Calculated properties

Task: estimate the HSE06 result for O substituting for N in Mn2PdN (space group C2/m) (1 in 8).
Answer: M<sub>tot</sub> per cell 0.957 Bohr magnetons and highest spin moment of any atom 3.834 Bohr magnetons

Task: estimate the PBEsol result for Co substituting for Mg in rock-salt MgSe (space group Fm-3m) (1 in 27).
Answer: M<sub>tot</sub> per cell 3 Bohr magnetons and highest spin moment of any atom 2.301 Bohr magnetons

Task: estimate the r2SCAN result for a Cu<sub>V</sub> center in Se1 V1 (space group Cmcm) (1/16 substitution) (remark: doubtful: the moment doesn't fit the electron count, so bands are partly filled on this k-mesh).
Answer: M<sub>tot</sub> per cell 2.631 Bohr magnetons and highest spin moment of any atom 2.497 Bohr magnetons

Q: What does LDA+U give for a Mn<sub>Ge</sub> center in spinel Ni<sub>2</sub>GeO<sub>4</sub> (1/8 substitution)?
A: The M<sub>tot</sub> per cell is 35 Bohr magnetons and the highest spin moment of any atom is 3.579 Bohr magnetons.

Task: estimate the PBEsol result for an Ir<sub>Si</sub> center in Bi4 O12 Si3 (space group I-43d) (1/6 substitution).
Answer: M<sub>tot</sub> per cell 3 Bohr magnetons and highest spin moment of any atom 1.639 Bohr magnetons

Q: What does mBEEF give for Mn substituting for Pd in L12 Pd3Sn (space group Pm-3m) (1 in 24) (remark: doubtful: the moment doesn't fit the electron count, so bands are partly filled on this k-mesh)?
A: The M<sub>tot</sub> per cell is 4.111 Bohr magnetons and the highest spin moment of any atom is 4.185 Bohr magnetons.

Q: What does OFR2 give for an Au<sub>Zn</sub> center (site 4 of 4) in S1 Te3 Zn4 (space group P3m1) (1/16 substitution) (remark: doubtful: the moment doesn't fit the electron count, so bands are partly filled on this k-mesh)?
A: The M<sub>tot</sub> per cell is 0.557 Bohr magnetons and the highest spin moment of any atom is 0.083 Bohr magnetons.

Task: estimate the BEEF-vdW result for Pb substituting for In (next to 1 As and 3 P) in In2Ga4PAs5 (space group P3m1) (12.5% Pb) (remark: doubtful: the moment doesn't fit the electron count, so bands are partly filled on this k-mesh).
Answer: M<sub>tot</sub> per cell 0.539 Bohr magnetons and highest spin moment of any atom 0.058 Bohr magnetons

Task: estimate the PBEsol result for a neutral Al-on-Fe antisite in Bi2FeAlO6 (space group R-3) (40-atom cell) (remark: not the ground state).
Answer: M<sub>tot</sub> per cell 15 Bohr magnetons and highest spin moment of any atom 3.884 Bohr magnetons

Task: estimate the HSE12s result for a neutral Hf-on-Cr antisite in Hf4Cr2CN5 (space group P-3m1) (48-atom cell).
Answer: M<sub>tot</sub> per cell 19.96 Bohr magnetons and highest spin moment of any atom 2.800 Bohr magnetons

Q: What does r2SCAN+D4 give for a Sb<sub>S</sub> center (site 2 of 2) in Cd4 S3 Te1 (space group P-4m2) (1/12 substitution) (remark: doubtful)?
A: The M<sub>tot</sub> per cell is 0.333 Bohr magnetons and the highest spin moment of any atom is 0.135 Bohr magnetons.

Q: What does HSE03 give for a La<sub>Ca</sub> center in Ca1 Cu1 F5 (space group P-1) (1/4 substitution) (remark: not the ground state)?
A: The M<sub>tot</sub> per cell is 7 Bohr magnetons and the highest spin moment of any atom is 1.246 Bohr magnetons.

Q: What does PBEsol give for a neutral H interstitial in Cs2LiPO4 (space group Cmc21) (32-atom cell)?
A: The M<sub>tot</sub> per cell is 0.952 Bohr magnetons.

Q: What does LAK give for a Mn<sub>Ge</sub> center in thortveitite-type Sc<sub>2</sub>Ge<sub>2</sub>O<sub>7</sub> (space group C2/m) (1/6 substitution)?
A: The M<sub>tot</sub> per cell is 3 Bohr magnetons and the highest spin moment of any atom is 2.675 Bohr magnetons.

Q: What does SCAN+rVV10 give for a neutral V<sub>Sc</sub> center (site 2 of 2) in Al1 In3 N6 Sc2 (space group Pmm2) (supercell of 48 atoms) (remark: doubtful: the moment doesn't fit the electron count, so bands are partly filled on this k-mesh)?
A: The M<sub>tot</sub> per cell is 2.372 Bohr magnetons and the highest spin moment of any atom is 0.297 Bohr magnetons.

Task: estimate the r2SCAN result for a Cu<sub>Fe</sub> center (next to 4 Co, 4 Fe, 2 Ni and 2 Pt) in Co1 Fe4 Ni2 Pt1 (space group Pmm2) (1/16 substitution).
Answer: M<sub>tot</sub> per cell 59.49 Bohr magnetons and highest spin moment of any atom 3.205 Bohr magnetons